Within r2SCAN, hexagonal ZnO (P63mc) with Ta substituting for 6.25% of the Zn atoms (2.6×10²¹ cm⁻³) (periodic array of neutral dopants, at the undoped r2SCAN lattice, site symmetry 1) (remark: not checked against measurements; the host is distorted throughout the cell; another form is close in energy, and other methods may prefer it) is found to have a relative change in lattice parameter c on relaxing the cell of 3.491 %, a relative change in lattice parameter perpendicular to c at zero stress of 0.173 %, a (Δa/a)/N_dopant of 4.84 Å^3 and a calculated band gap change due to dopant-induced lattice strain alone of -0.098 eV.